1. bare (111)-oriented copper surface, surface Cu atom (bonded to 9 Cu, and to Si and Br of the adsorbate; 0.1 Å above the adsorbate-free surface's top heavy atom) beside reacted SiH2Br2 (split into BrH2Si (on Cu) and Br (on Cu)), coverage 1.14 per nm²: r2SCAN on r2SCAN+rVV10 geometries (remark: other products may be lower) Cu Bader charge (ground state) 0.05 e, Bader charge of Cu with the core hole (hole charge included) 0.57 e